First-principles data

Task: estimate the r²SCAN+rVV10 result for a neutral Si atom on Ge's site in clean Ge(111)-2×2 with adatoms (1.66 nm² cell) (remark: this method missed its lab check).
Answer: segregation energy from the sixth atomic layer to an adatom's place (negative if favourable) 0.37 eV, segregation energy from the sixth atomic layer to the top atomic layer (a site that bears an adatom) (negative if favourable) 0.16 eV, segregation energy from the sixth atomic layer to the top atomic layer (a threefold site) (negative if favourable) 0.36 eV, total-energy difference E<sub>2nd</sub> layer − E<sub>6th</sub> layer -0.03 eV and 6th-to-3rd-layer segregation energy, negative when segregation is favoured -0.01 eV

Q: What does rev-vdW-DF2//r²SCAN+rVV10 give for a neutral S atom on N's site in GaN(0001)-(2×2):H with N adatoms (surface cell area 1.05 nm²) (remark: r2SCAN+rVV10 missed its lab check; includes a rearrangement of the surface; may include the trapping of the dopant's carrier; the polar slab has an unscreened field)?
A: The segregation energy from the sixth atomic layer to an adatom's place (negative if favourable) is -1.62 eV and the total-energy difference E<sub>2nd</sub> layer − E<sub>6th</sub> layer is -2.52 eV.

Q: What does r²SCAN+rVV10 give for a neutral P atom on N's site in H-covered AlN(0001)-2×2 with N adatoms (1.00 nm² surface cell) (remark: this method missed its lab check)?
A: The segregation energy from the sixth atomic layer to an adatom's place (negative if favourable) is -3.59 eV, the segregation energy from the sixth atomic layer to the second atomic layer (negative if favourable) is -4.11 eV and the segregation energy from the sixth atomic layer to the fourth atomic layer (negative if favourable) is -0.33 eV.